Simulation summary

Compound; System; Functional; Remark; Electromechanical coupling kt² [%]
wurtzite AlN with Mg on 8.33% of the cation sites and O on 8.33% of the anion sites; stress-free, one quasi-random Al44Mg4N44O4 cell; HSE06; the same calculation in r2SCAN+rVV10 missed its lab check; 8.4
Mg-Si co-doped wurtzite Al0.67Sc0.33N with 8.33% Mg and 8.33% Si on the cation sites; stress-free, one quasi-random Al24Sc16Si4Mg4N48 cell; r2SCAN; the same calculation in r2SCAN+rVV10 missed its lab check; 20.8
Zn-Ti co-doped wurtzite GaN with 8.33% Zn and 8.33% Ti on the cation sites; (0001) film at -2% biaxial strain, one quasi-random Ga40Zn4Ti4N48 cell; PBEsol; not checked against measurements; 0.7
Ca-Ti co-doped wurtzite AlN with 8.33% Ca and 8.33% Ti on the cation sites; (0001) film at -1% biaxial strain, one quasi-random Al40Ca4Ti4N48 cell; r2SCAN; the same calculation in r2SCAN+rVV10 missed its lab check; 5.8
Ga-Y co-doped wurtzite AlN with 4.17% Ga and 4.17% Y on the cation sites; stress-free, one quasi-random Al44Ga2Y2N48 cell; r2SCAN+rVV10; this method missed its lab check; 7.2
Ca-Ti co-doped wurtzite Al0.75Sc0.25N with 8.33% Ca and 8.33% Ti on the cation sites; stress-free, one quasi-random Al28Sc12Ti4Ca4N48 cell; HSE06; the same calculation in r2SCAN+rVV10 missed its lab check; 18.2
wurtzite AlN with Ca on 16.7% of the cation sites and Hf on 16.7% of the cation sites; (0001) film at +3% biaxial strain, one quasi-random Al32Ca8Hf8N48 cell; PBEsol; the same calculation in r2SCAN+rVV10 missed its lab check; 28.2
Al-substituted wurtzite ZnO (cation-site fraction 12.5%) with compensating cation vacancies (cation-site fraction 6.25%); stress-free, one quasi-random Zn39Al6O48 cell; HSE06; not checked against measurements; 8.0